DFT results

According to HSE06+D3, KCdGaAs2 (Pnma) has a formation enthalpy of -0.44 eV per atom. At the r²SCAN+rVV10 level, BaMgSnBi (P4/nmm) shows a formation enthalpy of -0.66 eV per atom. At the r²SCAN+rVV10 level, Rb2MgHgCdTe4 (I222) shows a formation enthalpy of -0.86 eV per atom. At the r²SCAN+rVV10 level, HfNbONS2 (P21) shows a formation enthalpy of -1.95 eV per atom. At the r2SCAN level, HfPdAu intermetallic (I4mm) shows a formation enthalpy of -0.81 eV per atom. According to r2SCAN, Cs3SrBiZrTe3 (P-1) has a formation enthalpy of -1.17 eV per atom. According to HSEsol, Be2VN3 (Cmc21) has a formation enthalpy of -1.07 eV per atom. According to r2SCAN, calcium titanium tantalum nitride (Ca6Ti3Ta5N14) (R-3m) has a formation enthalpy of -1.52 eV per atom. At the r²SCAN+U level, copper manganese titanium oxide (Cu2MnTi2O8) (C2/m) shows a formation enthalpy of -2.15 eV per atom. At the r²SCAN+rVV10 level, cubic Laves phase CuBe2 shows a formation enthalpy of -0.14 eV per atom. According to optB86b-vdW, hafnium ruthenium antimonide (Hf2Ru3Sb2) (R3m) has a formation enthalpy of -0.56 eV per atom. According to r2SCAN, Rb2Ba2SbP (P-6m2) has a formation enthalpy of -0.89 eV per atom. At the r²SCANh level, BaTi6O13 (C2/m) shows a formation enthalpy of -3.35 eV per atom. At the r2SCAN level, Cs2Se2S (Pmc21) shows a formation enthalpy of -0.99 eV per atom. According to r²SCAN+rVV10, HgGa2Si6Se2 (P-3m1) has a formation enthalpy of -0.22 eV per atom. At the r2SCAN level, YCoSn (Pnma) shows a formation enthalpy of -0.50 eV per atom. According to r²SCAN+rVV10, Mg3Nb6O11 (P-3m1) has a formation enthalpy of -2.73 eV per atom. At the r2SCAN level, Be2GeO4 (Pc) shows a formation enthalpy of -2.42 eV per atom. According to r2SCAN, Ti4SiC3 (P63/mmc) has a formation enthalpy of -0.94 eV per atom. According to r2SCAN, W3IrB3 (Cmcm) has a formation enthalpy of -0.32 eV per atom. At the r2SCAN level, lanthanum mercury phosphide (LaHg3P3) (P63/mmc) shows a formation enthalpy of -0.41 eV per atom. According to r2SCAN, TaCu3 intermetallic (P4/mmm) has a formation enthalpy of 0.09 eV per atom. At the vdW-DF3-opt2 level, palladium rhenium oxide (PdRe2O8) (Aea2) shows a formation enthalpy of -1.41 eV per atom. At the r2SCAN level, Cu8GeTeS5 (Pmn21) shows a formation enthalpy of -0.20 eV per atom. According to r2SCAN, lithium yttrium nitride (Li2Y6N7) (R-3) has a formation enthalpy of -1.54 eV per atom. At the r2SCAN level, copper magnesium oxide (Cu2MgO4) (P2/c) shows a formation enthalpy of -1.22 eV per atom. According to r2SCAN, Tb3Ge2ReO12 (C2/c) has a formation enthalpy of -2.76 eV per atom. At the r²SCAN+rVV10 level, Sm5Bi6 intermetallic (P4/nmm) shows a formation enthalpy of -1.04 eV per atom. At the r2SCAN level, CsKHfMoN4 (P213) shows a formation enthalpy of -0.94 eV per atom. Measurements on ZnSiAs2 (I-42d) find a formation enthalpy of -92.9 kJ/mol. At the HSE06 level, zinc silicon diarsenide (Pna21) shows a formation enthalpy of -0.27 eV per atom. According to r²SCAN+U, rubidium thallium vanadium oxide (RbTlVO3) (P21/m) has a formation enthalpy of -1.95 eV per atom. According to r²SCAN+rVV10, Ba2Sr2Bi3SnO12 (R-3) has a formation enthalpy of -2.15 eV per atom.